{"compound": "TiCoRuGa", "space_group": "F-43m, #216", "method": "r2SCAN", "calculated density [g cm⁻³]": 8.89, "energy above the lowest-energy combination of other phases [meV/atom]": -2, "cohesive energy per atom [eV/atom]": 5.22, "Fermi-level density of states [per eV per atom]": 0.06}
{"compound": "ZnRuO4", "space_group": "P2_1/c, #14", "method": "r2SCAN", "calculated density [g cm⁻³]": 6.02, "energy above the lowest-energy combination of other phases [meV/atom]": 78, "cohesive energy per atom [eV/atom]": 4.28, "Fermi-level density of states [per eV per atom]": 0.38}
{"compound": "NdCu2Ge2", "space_group": "I4/mmm, #139", "method": "r2SCAN", "calculated density [g cm⁻³]": 7.94, "energy above the lowest-energy combination of other phases [meV/atom]": -80, "Fermi-level density of states [per eV per atom]": 0.24}
{"compound": "Sc3HfSi8", "space_group": "Pmm2", "method": "r2SCAN", "calculated density [g cm⁻³]": 4.47, "energy above the lowest-energy combination of other phases [meV/atom]": 50, "cohesive energy per atom [eV/atom]": 5.18, "Fermi-level density of states [per eV per atom]": 0.29}
{"compound": "orthorhombic stannous selenide", "space_group": "Pnma, #62", "measured": "density 6.18 g/cm³ (orthorhombic distorted rock salt, 300 K)", "method": "optB86b-vdW", "calculated density [g cm⁻³]": 6.08, "energy above the lowest-energy combination of other phases [meV/atom]": -91}
{"compound": "PdSi64", "space_group": "P-43m, #215", "method": "r2SCAN", "calculated density [g cm⁻³]": 2.43, "energy above the lowest-energy combination of other phases [meV/atom]": 27, "cohesive energy per atom [eV/atom]": 4.65}
{"compound": "Th2ZnGa3", "space_group": "Fmmm, #69", "method": "PBEsol", "calculated density [g cm⁻³]": 9.50, "energy above the lowest-energy combination of other phases [meV/atom]": -7, "Fermi-level density of states [per eV per atom]": 0.47}
{"compound": "FeNi4", "space_group": "I4/m", "measured": "Fe0.2Ni0.8 (alloy, fcc, Fm-3m): density 8.65 g/cm³ (298 K)", "method": "r2SCAN", "calculated density [g cm⁻³]": 8.97, "energy above the lowest-energy combination of other phases [meV/atom]": 44, "cohesive energy per atom [eV/atom]": 4.70, "Fermi-level density of states [per eV per atom]": 0.99}
{"compound": "Ta3Nb5", "space_group": "P4/mmm", "method": "r2SCAN", "calculated density [g cm⁻³]": 11.59, "energy above the lowest-energy combination of other phases [meV/atom]": 7, "cohesive energy per atom [eV/atom]": 7.00, "Fermi-level density of states [per eV per atom]": 1.40}
{"compound": "LaYO2(O2)", "space_group": "P2_1/m, #11", "method": "r2SCAN", "calculated density [g cm⁻³]": 5.17, "energy above the lowest-energy combination of other phases [meV/atom]": 151, "cohesive energy per atom [eV/atom]": 6.27}
{"compound": "Cu8Ga7MoO16", "space_group": "P1, #1", "method": "r2SCAN", "calculated density [g cm⁻³]": 5.95, "energy above the lowest-energy combination of other phases [meV/atom]": 246, "cohesive energy per atom [eV/atom]": 4.47, "Fermi-level density of states [per eV per atom]": 0.10}
{"compound": "CuSb", "space_group": "Pmma, #51", "method": "r²SCAN+rVV10", "calculated density [g cm⁻³]": 7.55, "energy above the lowest-energy combination of other phases [meV/atom]": 76, "cohesive energy per atom [eV/atom]": 3.37, "Fermi-level density of states [per eV per atom]": 0.28}
{"compound": "ZnMnTeO6", "space_group": "P-31c", "method": "r²SCAN+U", "calculated density [g cm⁻³]": 5.92, "energy above the lowest-energy combination of other phases [meV/atom]": -12}
{"compound": "Nb6Ni6Zn", "space_group": "R-3m, #166", "method": "r2SCAN", "calculated density [g cm⁻³]": 8.96, "energy above the lowest-energy combination of other phases [meV/atom]": -4, "cohesive energy per atom [eV/atom]": 5.46, "Fermi-level density of states [per eV per atom]": 0.89}
{"compound": "FeGaSi", "space_group": "I4mm, #107", "method": "r2SCAN", "calculated density [g cm⁻³]": 6.90, "energy above the lowest-energy combination of other phases [meV/atom]": 170, "cohesive energy per atom [eV/atom]": 4.09, "Fermi-level density of states [per eV per atom]": 0.17}
{"compound": "1T-PtS2", "space_group": "P-3m1", "measured": "density 7.66 g/cm³ (298 K), cohesive energy 4.25 eV per atom (heats of formation)", "method": "r²SCAN+rVV10", "calculated density [g cm⁻³]": 7.68, "energy above the lowest-energy combination of other phases [meV/atom]": -98, "cohesive energy per atom [eV/atom]": 4.54}